When a neutral vacant Se site (next to 3 Cr and 1 In) in AgInCr₄Se₈ in F4̄3m (simulation box of 28 atoms) is calculated with PBEsol, the net spin moment of the cell is 23.99 μB and the largest spin moment on one atom is 2.843 μB.
When Be₂GaTi₃ in P3̄m1 is calculated with r²SCAN, the density of states within about 0.4 eV of the Fermi level is 0.620 states/eV per atom.
We ran r2SCAN+D3(BJ) on the (101) facet of Na₂Au in I4/mcm (11.2 Å thick layer) and found that its work function is 2.7 eV.
We ran PBE on the (100) surface of BaSrCuO3 in Pmmn (3.7 Å film) (remark: doubtful) and found that its largest spin moment on one atom is 0.136 μB.
We ran PBEsol on the (112̄0) facet of GeSi₅C₂ in R3m (4.9 Å thick layer) and found that its work function is 4.9 eV.
We ran PBE on the (0001) facet of Mn₃Sn in P6₃/mmc (4.2 Å thick layer) and found that its work function is 4.1 eV.
We ran PBEsol on Si₈CGe₇ in Amm2 and found that its density of states within about 0.4 eV of the Fermi level is 0.080 states/eV per atom.
When a 2D sheet of Sn₃PbS₂Se₂ is calculated with HSE06 (remark: doubtful: it includes the strain energy of another functional's geometry), the energy of mixing from Sn2SSe and Pb2SSe as such sheets is 5.439 meV/atom.
When Al₃N₂As in Imm2 is calculated with PBE+D3(BJ), the density of states within about 0.4 eV of the Fermi level is 0.131 states/eV per atom.
We ran LDA on the (010) facet of Li₂CrO₃ in Cc (8.4 Å thick layer) (remark: doubtful: the gap is so narrow that the bands may be crossed or inverted) and found that its calculated band gap is 0.1 eV.
We ran LDA on the (112̄0) facet of NiSnAs₂ in R3m (6.0 Å thick layer) (remark: doubtful: the gap is so narrow that the bands may be crossed or inverted) and found that its calculated band gap is 0.1 eV.
We ran PBE on the (001) facet of MoGe in P2₁3 (5.0 Å thick layer) and found that its density of states within about 0.2 eV of the Fermi level is 0.523 states/eV per atom.
We ran PBEsol on the (111) facet of RuGe₂ in Fm3̄m (16.9 Å thick layer) and found that its work function is 4.6 eV.
We ran PBEsol+SOC on the (0001) facet of Tl in P6₃/mmc (11.1 Å thick layer) and found that its density of states within about 0.2 eV of the Fermi level is 0.420 states/eV per atom.
When a 2D sheet of NbSSe in P6₃mc (layer count 4) is calculated with PBE, the density of states within about 0.2 eV of the Fermi level is 0.902 states/eV per atom.
When a neutral vacant N site (site 8 of 8) in GeSi₂N₄ in Pm (28-atom supercell, elemental reference states) is calculated with PBEsol (remark: doubtful: it includes the strain energy of another functional's geometry), the formation energy is 3.2 eV.